| crystal | symmetry | method | result |
|---|---|---|---|
| K2Bi2SnS6 | C2/m, no. 12 | r2SCAN+rVV10 | modulus of the bismuth nuclear quadrupole coupling e²Qq/h 50.8 MHz; highest pure quadrupole resonance frequency of bismuth 8.18 MHz; tin electric field gradient (V_zz) -5.74 ×10²¹ V/m²; (V_xx − V_yy)/V_zz at the Sn site 0.09 |
| TiTe2 | P6_3mc, no. 186 | r2SCAN+rVV10 | elastic modulus c11 78.2 GPa; elastic modulus c12 20.5 GPa; elastic modulus c13 14.2 GPa; elastic modulus c33 33.3 GPa; elastic modulus c44 9.2 GPa |
| TbFe2B2 | I4/mmm | r2SCAN meta-GGA | formation energy -0.34 eV per atom |
| La4Rh2Zn5 | P2/m, no. 10 | r2SCAN meta-GGA | PDOS(E_F) of lanthanum 5d orbitals per eV per atom of La 1.00; PDOS(E_F) of lanthanum 4f orbitals per eV per atom of La 0.12; PDOS(E_F) of rhodium 4d orbitals per eV per atom of Rh 0.37; PDOS(E_F) of zinc 3d orbitals per eV per atom of Zn 0.010 |
| Hf2NbSb | P4/mmm, no. 123 | r2SCAN meta-GGA | Hf–Nb nearest-neighbor distance 2.99 Å; Hf–Sb nearest-neighbor distance 3.02 Å |
| Pm3Sm5N8 | R-3m | r2SCAN shifted to the HSE06 gap | long-wavelength index of refraction 3.64; high-frequency dielectric constant 13.2; 589 nm refractive index 2.73; long-wavelength refractive-index anisotropy 0.001; 589 nm birefringence 0.003; direct absorption onset at α = 1 μm⁻¹ 0.74 eV |
| La4Ag3Zn2 | P-3m1, no. 164 | r2SCAN meta-GGA | ratio of absorption cross-section to particle volume for a small sphere suspended in water at wavelengths of 400 to 700 nm 23 μm²/μm³; ratio of absorption cross-section to particle volume for a small sphere suspended in water at wavelengths of 700 to 1350 nm 5.2 μm²/μm³ |
| Ag2ZnO4 | I4_1/a, no. 88 | r2SCAN meta-GGA | average Bader volume of Ag 13.0 Å^3; average Bader volume of Zn 9.6 Å^3; average Bader volume of O 11.3 Å^3 |